Compound & Space group & System & Theory & Remark & ⁴⁷Ti anisotropic hyperfine coupling b (A∥ = a + 2b) [MHz] \\
\hline
gallium arsenide (GaAs) & - & Ti_Ga defect, charge -1, spin 1, about Td symmetry, nucleus: Ti with 4 As at 2.54 Å, part of the defect and with the most spin & DD-PBE0 on HSE06 geometries & transition-metal guests' couplings missed their lab check; the orbital term is left out, and may be large & 0.00 \\
ordered Hf0.5Zr0.5O2 & Pc, no. 7 & Ti_Hf-Y_Hf, polar orthorhombic phase, Hf and Zr in alternate (001) planes, charge 0, spin 1/2, about C1 symmetry, nucleus: Ti with 7 O at 1.87 to 2.35 Å, part of the defect, 2.14 Å from the atom with the most spin & DD-PBE0 on HSE06 geometries & transition-metal guests' couplings missed their lab check; a lower, rearranged state exists; the orbital term is left out, and may be large & -0.22 \\